Calculated properties

compound, space group, case, functional, remark, change in rigid work of separation per Sb atom relative to the pure crystal [eV], "critical stress σc for rigid cleavage, estimated at the r²SCAN peak-stress opening [GPa]", "estimated change in peak cohesive stress (σ_max − σ_max,pure)/σ_max,pure at the r2SCAN peak-traction opening [%]"
Si (silicon), "Fd-3m, cubic", "cleavage fracture on a (100) plane decorated with Sb_Si substitutional defects, Sb areal density 1.69 nm⁻², i.e. 1 per 4 in-plane primitive cells, uncharged cell, interlayer spacing 1.36 Å at the cut", r2SCAN+rVV10 on r2SCAN geometries, not checked against measurements, -3.05, 31.8, -6.2